Calculated properties

Experimentally, ZnSiO3 (phase not stated) has a formation enthalpy of -294.6 kcal/mol (298 K). Within PBEsol, ZnSiO$_{3}$ (zinc metasilicate) [Cm] is found to have a formation energy of -2.08 eV/atom.